Calculated properties

We ran r2SCAN+rVV10 shifted to the HSE06 gap on trigonal Ca(SCN)2·4H2O (space group P3_221) and found that its refractive index in the long-wavelength limit is 1.72, its clamped-ion dielectric permittivity ε(∞) is 2.94, its n at 589 nm is 1.75, its Δn(λ → ∞) is 0.028, its birefringence (λ = 589 nm) is 0.028 and its νd is 31. When orthorhombic Y2CuN (space group Cmcm) is calculated with r²SCAN, the minimum yttrium–nitrogen bond distance d_min is 2.39 Å and the dNN(Cu–Cu) is 2.70 Å. We ran r²SCAN on WPd4Pt (space group P2/m) and found that its Bader partial charge averaged over W sites is 1.05 e, its Bader partial charge averaged over Pd sites is -0.13 e and its Bader partial charge averaged over Pt sites is -0.54 e. We ran r²SCAN on tetragonal LaFeSn3 (space group I4mm) and found that its mean imaginary part of the interband dielectric function from 800 to 2500 nm is 33. We ran r²SCAN on tetragonal Tb2Ti3Si4 (space group P4_12_12) and found that its total magnetization excluding 4f moments is 1.43 μB per formula unit, its non-4f contribution to the magnetisation is 0.10 T and its percent spin polarization at the Fermi level excluding 4f moments is -7. When triclinic C11H11Cl4N3OPd (space group P-1) is calculated with r2SCAN+rVV10, the O-site Vzz is -16.3 ×10²¹ V/m², the quadrupole asymmetry parameter for oxygen is 0.03, the O quadrupolar coupling constant CQ (absolute value) is 10.1 MHz and the highest O NQR frequency is 3.03 MHz. When orthorhombic C2H6AlF4N5 (space group Fdd2) is calculated with r2SCAN+rVV10, the electron density-of-states effective mass is 13 m_e, the conduction-band effective DOS at room temperature is 1.1e+21 cm⁻³, the gap to the next-higher conduction band is 0.00 eV, the effective hole mass is 12 m_e, the DOS effective mass m*_DOS (holes) is 8.6 m_e and the effective DOS Nv (T = 300 K) is 6.3e+20 cm⁻³. When orthorhombic Cs2NaSnSb2 (space group Ibam) is calculated with r2SCAN+rVV10, the unscreened intraband plasma energy is 1.78 eV, the minimum unscreened ħω_p over polarizations is 0.24 eV, the energy of the lowest plasmon mode is 0.79 eV, the interband absorption onset energy is 1.22 eV, the transparency window width above the plasmon energy is 0.42 eV and the total solar absorptance of an opaque surface is 66 %.